trigonal TlCdInCl6 (P312) | DD-r²SCANH | calculated lowest direct band-gap energy E_dir: 6.196 eV
rhombohedral La2CoNiO6 (R-3), applied [11-20]–[1-100] shear of +3.6% | r²SCAN | largest atomic spin magnetic moment: 1.470 Bohr magnetons | ΔE vs. the undeformed cell: 3.309 meV per atom | tangential stress: 2.633 GPa
cubic KAg2AlF6 (Fm-3m) | HSE | calculated lowest direct band-gap energy E_dir: 4.968 eV
monoclinic Na2H2SSe (Pm) | GGA-PBEsol | lowest zone-centre optic mode frequency (negative when imaginary): 59.95 cm⁻¹ | mean electronic dielectric constant ε∞: 3.788 | zero-frequency electronic refractive index (directional average): 1.946